DFT results

Mn3Co3Sn2 (P4mm), +2.25% uniaxial strain along [100] by SCAN (remark: not the ground state) -> magnetic moment per atom 1.61 μB per atom
GeBi2Te4, isolated sheet, +1.6% biaxial strain in its plane by DFT-LDA -> calculated energy gap 0.28 eV